Computed values

[r2SCAN ΔSCF on r2SCAN+rVV10 geometries] hydroxylated monoclinic HfO2(-111), with 2.3 terminal OH and 2.3 bridging OH per nm², surface Hf atom (bonded to 6 O, and to O of the adsorbate; 1.5 Å below the adsorbate-free surface's top heavy atom) beside the adsorbed product of the step O-AlMe(OiPr)* + H2O → O-Al(OH)(OiPr)* + CH4 (earlier: AlMe2(OiPr) monomer binds at O-H and loses Me as CH4), coverage 0.76 per nm² (remark: its lab check passed, but had no case like this; its calibration, in a metal, may not carry over; the product may have lower forms; less sure for a transition metal in a compound): BE(Hf 4f7/2) relative to E_vac of the surface prior to adsorption (single-line experimental calibration) = 21.56 eV